vacuum-separated HfO₂ (010) slab containing 6 cation layers and constructed from the monoclinic structure (space group P21/c), 1 O adsorbed as peroxide per 26 Å² cell on each surface
functional: r²SCAN+rVV10
remark: not checked against measurements
mean d(M–O_2c) at the surface: 1.97 Å
avg. Bader charge of surface O (CN = 2): -1.22 e
mean d(M–O_4c) at the surface: 2.20 Å
avg. Bader charge of surface O (CN = 4): -1.35 e
mean bond length of peroxide O bound to 2 cations (at the surface): 2.16 Å
mean Bader charge of peroxide O bound to 2 cations (at the surface): -0.66 e

isolated slab with 5 metal-atom layers built from bulk ferroelectric Pca21 Hf₀.₅Zr₀.₅O₂ in the (111) orientation, c is the polar axis, cation planes alternate between Hf and Zr, top and bottom surfaces each carry 1 excess O as peroxide per cell (45 Å²)
functional: r²SCAN+rVV10
remark: not checked against measurements
avg. O bond length (O CN = 2, negative polar face): 2.00 Å
mean atoms-in-molecules (AIM) charge per O atom bonded to 2 cations at the negative (P−) polar face: -1.27 e
avg. O bond length (O CN = 3, negative polar face): 2.14 Å
mean atoms-in-molecules (AIM) charge per O atom bonded to 3 cations at the negative (P−) polar face: -1.32 e
avg. O bond length (O CN = 4, negative polar face): 2.21 Å
mean atoms-in-molecules (AIM) charge per O atom bonded to 4 cations at the negative (P−) polar face: -1.33 e